Calculated properties

According to PET-OMat-S (machine-learned potential), a (1 1 0)-oriented YSc<sub>2</sub>Ir<sub>3</sub> surface (P4/mmm) (9.2 Å film) has a surface energy of 1.55 J/m².

According to SevenNet-l3i5 (machine-learned potential), neutral antisite Re on the Zr sublattice in a sheet of ZrReS<sub>4</sub> (36-atom cell, from the pure elements) has a formation energy of 2.24 eV.

At the BEEF-vdW level, a (1 0 0)-oriented HfFeNiSi<sub>2</sub> surface (I-4m2) (7.4 Å film) (remark: doubtful: it includes the strain energy of another functional's geometry) shows a surface energy of 2.52 J/m².

According to DFT-r2SCAN, a (0 1 0)-oriented Sc<sub>2</sub>HfNiCu<sub>2</sub>Al<sub>3</sub> surface (Amm2) (12.0 Å film) has a surface energy of 1.87 J/m².

According to DFT-PBEsol, a film, in (10-10) orientation, of Ni<sub>2</sub>Zn<sub>2</sub>Ge (about 14 Å thick (on the ordered crystal's own axes), with Pt for the outermost Ni) has a work function of 4.80 eV.

At the DFT-PBEsol level, a Si atom occupying an In lattice site in L12 UIn<sub>3</sub> (1 in 24) shows a lattice constant a of 4.539 Å, a mean distance from the doped site to its 12 nearest neighbours of 3.163 Å and a change in volume per atom of -1.306 %.

At the r2SCAN-L level, a neutral native La interstitial in LaCuAuGe<sub>2</sub> (I-4m2) (25-atom cell) shows a density of states within about 0.4 eV of the Fermi level of 0.327 states/eV per atom.

At the HSE12s+SOC level, a (0 0 1)-oriented SrCa<sub>4</sub>Au<sub>2</sub> surface (P2<sub>1</sub>/m) (8.1 Å film) shows a theoretical band gap of 0.00 eV.

At the DFT-HSE06 level, a (1 1 0)-oriented zircon-type LuCrO<sub>4</sub> surface (7.4 Å film) shows a magnetic moment of 0.17 μB per atom.

According to DFT-r2SCAN, Lu<sub>2</sub>CCl<sub>2</sub> (R-3m) has a hole mass (harmonic mean over directions) of 1.014 m_e.

According to DFT-PBEsol, a neutral vacancy on the S sublattice in Li<sub>2</sub>MgGeS<sub>4</sub> (I-4) (32-atom cell, from the pure elements) has a formation energy of 2.29 eV.

At the PBEsol+DMFT level, a neutral Ge vacancy in Ta2Mn3Ge (P63/mmc) (36-atom cell) shows a largest lasting moment of a d shell in the paramagnet of 1.212 μB and a largest instantaneous moment of a d shell of 2.345 μB.